formula, symmetry, method, mean atomic volume [Å3/atom]
NbV6Sn6, P6/mmm, DFT (r2SCAN), 18.1